{"formula": "bare (111)-oriented rhodium surface", "case": "In atom (in ClIn; bonded to Cl, and to 3 Rh of the surface) of reacted InCl3 (split into ClIn (on Rh) and 2 × Cl (on Rh)), coverage 1.01 per nm²", "xc": "r²SCAN+rVV10", "remark": "other products may be lower", "bond length In-Cl [Å]": 2.31, "shortest bond length In-Rh (to the surface) [Å]": 2.66, "longest bond length In-Rh (to the surface) [Å]": 2.67, "height above the adsorbate-free surface's top heavy atom [Å]": 2.2}